## triclinic CuPd4Ni2 (space group P1)
r²SCAN results
shortest Ni–Pd distance: 2.55 Å
Ni–Ni nearest-neighbor distance: 2.57 Å
shortest Pd–Cu distance: 2.60 Å

## orthorhombic PdRb2Br2Cl2 (space group Pmm2)
r2SCAN+rVV10 results
shortest Pd–Cl distance: 2.34 Å
shortest Pd–Br distance: 2.44 Å
shortest Rb–Cl distance: 3.32 Å

## monoclinic NpUK2S6 (space group P21/c)
r2SCAN+rVV10 results
shortest U–S distance: 2.54 Å
shortest Np–S distance: 2.65 Å
shortest K–S distance: 3.22 Å

## monoclinic Ni2Zr2Sc (space group C2/m)
r²SCAN results
Ni–Ni nearest-neighbor distance: 2.58 Å
shortest Sc–Ni distance: 2.59 Å
shortest Zr–Ni distance: 2.66 Å

## orthorhombic AuYSrSi3 (space group Fmmm)
r²SCAN results
Si–Si nearest-neighbor distance: 2.30 Å
shortest Au–Si distance: 2.42 Å
shortest Y–Si distance: 3.12 Å
shortest Sr–Au distance: 3.24 Å

## trigonal Bi2PtNi (space group P-3m1)
r²SCAN results
shortest Ni–Pt distance: 2.66 Å
shortest Ni–Bi distance: 2.77 Å

## tetragonal AgBaLiAs2 (space group I-4m2)
r²SCAN results
As–As nearest-neighbor distance: 2.55 Å
shortest Ag–As distance: 2.70 Å
shortest Li–As distance: 2.70 Å
shortest Ba–As distance: 3.48 Å

## rhombohedral K2SnB2O6 (space group R-3m)
r²SCAN results
shortest B–O distance: 1.38 Å
shortest Sn–O distance: 2.05 Å
shortest K–O distance: 2.78 Å

## monoclinic PaBa2Cs3Te6 (space group C2/m)
r2SCAN+rVV10 results
shortest Pa–Te distance: 3.03 Å
shortest Ba–Te distance: 3.47 Å
shortest Cs–Te distance: 3.75 Å

## tetragonal TiGeVO6 (space group P42nm)
r2SCAN+U results
shortest Ge–O distance: 1.89 Å
shortest Ti–O distance: 1.90 Å
shortest V–O distance: 1.91 Å

## tetragonal GaPd2BaSb (space group P4/nmm)
r²SCAN results
shortest Pd–Ga distance: 2.57 Å
shortest Pd–Sb distance: 2.73 Å
shortest Ba–Pd distance: 3.49 Å

## tetragonal IrRh2ZrB (space group P4/mmm)
r²SCAN results
shortest Ir–B distance: 2.06 Å
shortest Rh–B distance: 2.06 Å
shortest Zr–Rh distance: 2.91 Å